Simulation summary

[scalar-relativistic LDA] two-atom system of uncharged P and K in free space, lowest-energy spin-unrestricted solution found (remark: unlike r2SCAN's): net number of unpaired spins (0.15 Å apart) = 0.00, net number of unpaired spins (0.7 Å apart) = 0.00
[scalar-relativistic Hartree-Fock] two-atom system of uncharged Cu and In in free space, lowest-energy spin-unrestricted solution found (remark: unlike r2SCAN's): net number of unpaired spins (1.6 Å apart) = 2, net number of unpaired spins (1.8 Å apart) = 2, net number of unpaired spins (2 Å apart) = 2
[scalar-relativistic r2SCAN] an isolated pair of neutral Zn and Ag atoms, lowest electronic state found, spin-unrestricted: net number of unpaired spins (1.3 Å apart) = 1, net number of unpaired spins (1.4 Å apart) = 1, net number of unpaired spins (1.5 Å apart) = 1, net number of unpaired spins (1.6 Å apart) = 1, net number of unpaired spins (1.8 Å apart) = 1, net number of unpaired spins (2 Å apart) = 1
[scalar-relativistic r2SCAN] an isolated pair of neutral C and Ir atoms, lowest electronic state found, spin-unrestricted: net number of unpaired spins (0.2 Å apart) = 1, net number of unpaired spins (0.25 Å apart) = 1, net number of unpaired spins (0.3 Å apart) = 1, net number of unpaired spins (0.35 Å apart) = 1, net number of unpaired spins (0.4 Å apart) = 1, net number of unpaired spins (0.45 Å apart) = 1
[scalar-relativistic r2SCAN] two-atom system of uncharged Zr and Xe in free space, lowest-energy spin-unrestricted solution found: net number of unpaired spins (0.35 Å apart) = 2, net number of unpaired spins (0.4 Å apart) = 2, net number of unpaired spins (0.45 Å apart) = 2, net number of unpaired spins (0.5 Å apart) = 6, net number of unpaired spins (0.7 Å apart) = 0.00, net number of unpaired spins (0.8 Å apart) = 0.00
[scalar-relativistic MP2] atomic Zr (isolated, charge 0), lowest-energy state found with spin polarization allowed: net number of unpaired spins = 2
[scalar-relativistic MP2] two-atom system of uncharged Ga and As in free space, lowest-energy spin-unrestricted solution found (remark: unlike r2SCAN's): net number of unpaired spins (2 Å apart) = 0.00
[scalar-relativistic r2SCAN] two-atom system of uncharged Al and Pb in free space, lowest-energy spin-unrestricted solution found: net number of unpaired spins (0.6 Å apart) = 1, net number of unpaired spins (0.7 Å apart) = 1, net number of unpaired spins (0.8 Å apart) = 1, net number of unpaired spins (0.9 Å apart) = 1, net number of unpaired spins (1 Å apart) = 1, net number of unpaired spins (1.1 Å apart) = 1
[scalar-relativistic PBE0] an isolated pair of neutral Ca and Zr atoms, lowest electronic state found, spin-unrestricted (remark: unlike r2SCAN's): net number of unpaired spins (0.8 Å apart) = 0.00, net number of unpaired spins (2 Å apart) = 0.00
[scalar-relativistic r2SCAN] two-atom system of uncharged Co and As in free space, lowest-energy spin-unrestricted solution found (remark: spin-contaminated, so the true ground state's may differ): net number of unpaired spins (1 Å apart) = 2, net number of unpaired spins (1.8 Å apart) = 2
[scalar-relativistic LDA] two-atom system of uncharged B and Y in free space, lowest-energy spin-unrestricted solution found (remark: unlike r2SCAN's): net number of unpaired spins (0.35 Å apart) = 0.00, net number of unpaired spins (1.8 Å apart) = 0.00
[scalar-relativistic r2SCAN] two-atom system of uncharged S and Mn in free space, lowest-energy spin-unrestricted solution found: net number of unpaired spins (0.2 Å apart) = 1, net number of unpaired spins (0.25 Å apart) = 1, net number of unpaired spins (0.3 Å apart) = 1, net number of unpaired spins (0.35 Å apart) = 1, net number of unpaired spins (0.4 Å apart) = 3, net number of unpaired spins (0.45 Å apart) = 3
[scalar-relativistic r2SCAN] two-atom system of uncharged Ru and In in free space, lowest-energy spin-unrestricted solution found: net number of unpaired spins (0.35 Å apart) = 3, net number of unpaired spins (0.4 Å apart) = 3, net number of unpaired spins (0.45 Å apart) = 5, net number of unpaired spins (0.5 Å apart) = 5, net number of unpaired spins (0.6 Å apart) = 1, net number of unpaired spins (0.7 Å apart) = 1
[scalar-relativistic ωB97M-V] two-atom system of uncharged Br and Lu in free space, lowest-energy spin-unrestricted solution found (remark: unlike r2SCAN's): net number of unpaired spins (0.9 Å apart) = 0.00, net number of unpaired spins (1 Å apart) = 2
[scalar-relativistic Hartree-Fock] an isolated pair of neutral Tc and Pd atoms, lowest electronic state found, spin-unrestricted (remark: unlike r2SCAN's): net number of unpaired spins (0.45 Å apart) = 5, net number of unpaired spins (0.6 Å apart) = 5, net number of unpaired spins (0.7 Å apart) = 5, net number of unpaired spins (0.8 Å apart) = 5
[scalar-relativistic r2SCAN] two-atom system of uncharged Na and Ti in free space, lowest-energy spin-unrestricted solution found: net number of unpaired spins (0.4 Å apart) = 1, net number of unpaired spins (0.45 Å apart) = 1, net number of unpaired spins (0.5 Å apart) = 1, net number of unpaired spins (0.6 Å apart) = 1, net number of unpaired spins (0.7 Å apart) = 1, net number of unpaired spins (0.8 Å apart) = 1
[scalar-relativistic MP2] an isolated pair of neutral Nb and Pd atoms, lowest electronic state found, spin-unrestricted (remark: less sure, as one determinant describes the pair poorly; unlike r2SCAN's): net number of unpaired spins (1.1 Å apart) = 1
[scalar-relativistic r2SCAN] an isolated pair of neutral Si and Te atoms, lowest electronic state found, spin-unrestricted: net number of unpaired spins (0.25 Å apart) = 0.00, net number of unpaired spins (0.3 Å apart) = 0.00, net number of unpaired spins (0.35 Å apart) = 0.00, net number of unpaired spins (0.45 Å apart) = 4, net number of unpaired spins (0.5 Å apart) = 2, net number of unpaired spins (0.6 Å apart) = 0.00
[scalar-relativistic r2SCAN] two-atom system of uncharged Mn and Zr in free space, lowest-energy spin-unrestricted solution found: net number of unpaired spins (1.2 Å apart) = 1, net number of unpaired spins (1.3 Å apart) = 1, net number of unpaired spins (1.4 Å apart) = 1, net number of unpaired spins (1.5 Å apart) = 1, net number of unpaired spins (1.6 Å apart) = 1
[scalar-relativistic LDA] an isolated pair of neutral Cr and Nb atoms, lowest electronic state found, spin-unrestricted (remark: unlike r2SCAN's): net number of unpaired spins (0.4 Å apart) = 1
[scalar-relativistic LDA] two-atom system of uncharged Li and Ca in free space, lowest-energy spin-unrestricted solution found (remark: unlike r2SCAN's): net number of unpaired spins (1.6 Å apart) = 1
[scalar-relativistic MP2] two-atom system of uncharged Y and Re in free space, lowest-energy spin-unrestricted solution found (remark: less sure, as one determinant describes the pair poorly; unlike r2SCAN's): net number of unpaired spins (2 Å apart) = 0.00
[scalar-relativistic MP2] an isolated pair of neutral Co and Cd atoms, lowest electronic state found, spin-unrestricted (remark: unlike r2SCAN's): net number of unpaired spins (1 Å apart) = 3, net number of unpaired spins (1.5 Å apart) = 3, net number of unpaired spins (1.6 Å apart) = 3
[scalar-relativistic r2SCAN] two-atom system of uncharged Se and In in free space, lowest-energy spin-unrestricted solution found: net number of unpaired spins (0.8 Å apart) = 1, net number of unpaired spins (0.9 Å apart) = 1, net number of unpaired spins (1 Å apart) = 1, net number of unpaired spins (1.1 Å apart) = 1, net number of unpaired spins (1.2 Å apart) = 1, net number of unpaired spins (1.3 Å apart) = 1
[scalar-relativistic LDA] two-atom system of uncharged Y and Pt in free space, lowest-energy spin-unrestricted solution found (remark: unlike r2SCAN's): net number of unpaired spins (0.8 Å apart) = 1
[scalar-relativistic MP2] two-atom system of uncharged Be and Pt in free space, lowest-energy spin-unrestricted solution found (remark: unlike r2SCAN's): net number of unpaired spins (0.25 Å apart) = 0.00
[scalar-relativistic r2SCAN] two-atom system of uncharged Ca and I in free space, lowest-energy spin-unrestricted solution found: net number of unpaired spins (2 Å apart) = 1, net number of unpaired spins (2.2 Å apart) = 1, net number of unpaired spins (2.4 Å apart) = 1
[scalar-relativistic r2SCAN] two-atom system of uncharged N and K in free space, lowest-energy spin-unrestricted solution found: net number of unpaired spins (0.35 Å apart) = 0.00, net number of unpaired spins (0.4 Å apart) = 0.00, net number of unpaired spins (0.45 Å apart) = 0.00, net number of unpaired spins (0.5 Å apart) = 0.00, net number of unpaired spins (0.6 Å apart) = 0.00, net number of unpaired spins (0.7 Å apart) = 0.00
[scalar-relativistic Hartree-Fock] two-atom system of uncharged K and Sc in free space, lowest-energy spin-unrestricted solution found (remark: unlike r2SCAN's): net number of unpaired spins (0.3 Å apart) = 2, net number of unpaired spins (0.35 Å apart) = 2, net number of unpaired spins (1 Å apart) = 6
[scalar-relativistic CCSD(T)] two-atom system of uncharged C and P in free space, lowest-energy spin-unrestricted solution found (remark: unlike r2SCAN's): net number of unpaired spins (0.1 Å apart) = 1
[scalar-relativistic ωB97M-V] two-atom system of uncharged Ar and Te in free space, lowest-energy spin-unrestricted solution found (remark: unlike r2SCAN's): net number of unpaired spins (0.3 Å apart) = 0.00, net number of unpaired spins (0.9 Å apart) = 0.00
[scalar-relativistic ωB97M-V] an isolated pair of neutral Se and Sr atoms, lowest electronic state found, spin-unrestricted (remark: unlike r2SCAN's): net number of unpaired spins (1.3 Å apart) = 0.00